Calculated properties

Crystal & Space group & Method & Cell volume per atom [Å^3/atom] \\
\hline
B6N3AsP2 & Cm & DFT-PBEsol & 8.8 \\